DFT results

We ran HSE06 on a 4-fold vacancy next to two Y atoms in HfO2 (Δμ(O) = −4.15 eV) (remark: Fermi level 2 eV below the conduction edge) and found that its formation energy is 3.28 eV. When F (CN = 4) neighboring Si (ZrO2 host, Δμ(O) = −1 eV) is calculated with r²SCAN (Freysoldt) (remark: Fermi level 2 eV below the conduction edge), the formation energy is 2.32 eV.